Calculated properties

PET-OMat-S (machine-learned potential) run on Hf2ZrTiN4 in Cm finished: softest optical mode frequency at q = 0 (negative if unstable) = 121.3 1/cm
PBE+D3(BJ) run on Ga2SeS in P63mc finished: softest optical mode frequency at q = 0 (negative if unstable) = 23.88 1/cm
DFT-PBE run on Si, sheet finished: softest optical mode frequency at q = 0 (negative if unstable) = -139.2 1/cm
DFT-PBEsol run on Zn2SeTe in P-4m2 finished: softest optical mode frequency at q = 0 (negative if unstable) = 56.47 1/cm